Computed values

Rh2AuGa [P4/mmm] / r2SCAN / 4d-projected local density of states at the Fermi level per eV per rhodium atom: 1.06 / 5d-projected local density of states at the Fermi level per eV per gold atom: 0.28 / 4s-projected local density of states at the Fermi level per eV per gallium atom: 0.022 / 4p-projected local density of states at the Fermi level per eV per gallium atom: 0.16
Ti4Ru5Sn [P4/mmm] / r2SCAN / absorptive part of the interband relative permittivity at 3 eV: 29 / absorptive part of the interband relative permittivity at 5 eV: 14
MgAu3Al [Pmmm] / r2SCAN / absolute value of the nuclear quadrupole coupling constant of aluminum: 2.40 MHz / highest pure quadrupole resonance frequency of aluminum: 0.695 MHz
monoclinic Tl3MnNp2Te6 [C2/m] / r²SCAN+rVV10 / net magnetic moment μ: 1.01 Bohr magnetons per atom
monoclinic Tl3ThCl7 [Cm] / r²SCAN+rVV10 / E(VB) − E(VB−1): 0.00 eV
monoclinic C10H12I8N2Te [C2/c] / r²SCAN+rVV10 / effective mass of electrons: 0.96 m_0
Rb2PmBiS4 [P2/m] / r²SCAN+rVV10 / Rb 4p orbital occupancy per atom: 6.0 / DOS-weighted average of E − E_VBM over occupied Rb 4p states: -10.34 eV / Pm 5d orbital occupancy per atom: 1.8 / Bi 6s orbital occupancy per atom: 2.0 / DOS-weighted average of E − E_VBM over occupied Bi 6s states: -9.53 eV / Bi 6p orbital occupancy per atom: 2.1
monoclinic Pd2Pt3In2 [C2/m] / r2SCAN / shear modulus: 36.6 GPa / E: 103 GPa / Poisson's ratio (μ): 0.40 / ρ: 14.8 g/cm3 / incompressibility K: 176 GPa / universal anisotropy factor A_U: 1.8
TaNi3Se4 [P-43m] / r2SCAN / DOS at E_F: 0.32 per eV per atom
tetragonal NbPt2Be [P4/mmm] / r2SCAN / d_NN(Pt–Be): 2.45 Å / nearest-neighbour spacing d(Nb–Nb): 2.79 Å
CuCr2PuO8 [Cmmm] / r²SCAN+U / volume per atom: 10.8 Å³/atom
orthorhombic dilead oxycarbonate (Pb2O(CO3)) [P212121] / r2SCAN / O 2p orbital occupancy per atom: 4.8 / DOS-weighted average of E − E_VBM over occupied O 2p states: -2.96 eV
tetragonal Hf5Fe4Ir [P4/mmm] / r2SCAN / 5d-projected local density of states at the Fermi level per eV per hafnium atom: 0.25 / 3d-projected local density of states at the Fermi level per eV per iron atom: 0.30 / 5d-projected local density of states at the Fermi level per eV per iridium atom: 0.30
tetragonal Cs2NpCl4F2 [I4/mmm] / r²SCAN+U / absolute difference between majority- and minority-spin VBM energies: 0.93 eV / conduction band edge splitting ΔE_c between spin channels: 0.47 eV
RuIr [Pmma] / r2SCAN / absorptive part of the interband relative permittivity at 0.5 eV: 64 / absorptive part of the interband relative permittivity at 0.75 eV: 45 / absorptive part of the interband relative permittivity at 1 eV: 37 / absorptive part of the interband relative permittivity at 1.25 eV: 42 / absorptive part of the interband relative permittivity at 1.5 eV: 38 / absorptive part of the interband relative permittivity at 2 eV: 38
hexagonal BaMgGa [P-62m] / r2SCAN / net magnetic moment μ: 0.00 Bohr magnetons per atom
tetragonal LiAg2PO4 [I-4] / r2SCAN / E_g (r2SCAN, no SOC): 1.55 eV
TlMnNbTe3 [P21/m] / HSE06 / calculated bandgap: 0.00 eV
monoclinic Ba2Cu2FeO6 [C2/m] / r²SCAN+U / volume per atom: 13.9 Å³/atom
tetragonal Pt2AgSn [P4/mmm] / r2SCAN / volume per atom: 16.9 Å³/atom
rhombohedral Rb3Na2AuSb2 [R-3m] / r²SCAN+rVV10 shifted to the HSE06 gap / calculated absorption onset relative to the band gap: 0.60 eV / direct-transition absorption onset at α = 10 × 10⁴ cm⁻¹: 2.25 eV / α_direct at λ = 589 nm: 2.6 per μm / ideal solar cell efficiency for a 0.5 μm thick absorber with direct absorption only: 14.8 %
tetragonal SrMgRu2Ge2 [P4mm] / r2SCAN / d_NN(Ru–Ge): 2.42 Å / d_NN(Mg–Ru): 2.81 Å / d_NN(Sr–Ge): 3.15 Å
tetragonal Cs2UOBr5 [I4mm] / r²SCAN+U / average partial charge on cesium by Bader partitioning: 0.88 e / average partial charge on uranium by Bader partitioning: 2.46 e / average partial charge on oxygen by Bader partitioning: -0.97 e / average partial charge on bromine by Bader partitioning: -0.65 e
Pt12InSb3 [Fmm2] / r2SCAN / ΔH_f: -0.25 eV atom⁻¹
monoclinic Rb2ThCl4F2 [C2/m] / r²SCAN+rVV10 / absolute value of the nuclear quadrupole coupling constant of thorium: 3277 MHz / highest pure quadrupole resonance frequency of thorium: 963 MHz / electric field gradient (EFG) V_zz at chlorine nuclei: -2.86 ×10²¹ V/m² / EFG asymmetry (Cl): 0.90 / absolute value of the nuclear quadrupole coupling constant of chlorine: 5.65 MHz / highest pure quadrupole resonance frequency of chlorine: 3.18 MHz
monoclinic Ba4SrAu [P21/m] / r2SCAN / net magnetic moment μ: 0.12 Bohr magnetons per atom
tetragonal La2Ir4CuSi3 [P-4m2] / r2SCAN / DOS at E_F: 0.53 per eV per atom
Cs2CuNiCl6 [I4/mmm] / HSE06 / calculated direct band gap: 2.47 eV
NbIrZn2 [Pmmn] / r2SCAN / DOS at E_F: 0.25 per eV per atom
cubic IrSbTe [P213] / r2SCAN / E(VB) − E(VB−1): 0.34 eV
MgZn2Br6·6H2O [Immm] / r²SCAN+rVV10 / energy above the convex hull: 0.0 meV/atom / cohesive energy of the solid: 3.37 eV atom⁻¹ / ρ: 3.02 g/cm3
trigonal Hg2UF6 [P-31m] / r²SCAN+rVV10 / absorptive part of the interband relative permittivity at 3 eV: 3.8 / absorptive part of the interband relative permittivity at 5 eV: 0.99